First-principles data

crystal, symmetry, case, theory, remark, result
B2CoFe, Pmn2_1, (001)-plane biaxial strain: -0.75%, PBE, -, DOS near E_F (about ±0.2 eV) 0.605 states/eV per atom; spin polarization ratio near the Fermi energy -66.24 %; maximum spin magnetic moment on a single atom 1.233 Bohr magnetons; strain energy 1.393 meV atom⁻¹; average in-plane stress (tensile positive) -3.670 GPa
FeLaLu2O6, Amm2, -, SCAN, doubtful: it includes the strain energy of another functional's geometry, E_form -3.24 eV atom⁻¹
C2Mn5ScSn2, I4/mmm, -, MACE-MPA-0 (machine-learned potential), without LO-TO splitting, maximum zone-center phonon frequency (no LO-TO splitting) 520 cm-1
BrPTe, P-6m2, -, LDA, -, DOS near E_F (about ±0.2 eV) 0.605 states/eV per atom